Simulation summary

crystal, symmetry, functional, me* in the ab plane [m₀], effective mass of electrons along the crystallographic c axis [m₀]
Ag1 Bi1 Cl6 Li2, R3, r²SCAN, 0.76, 1.8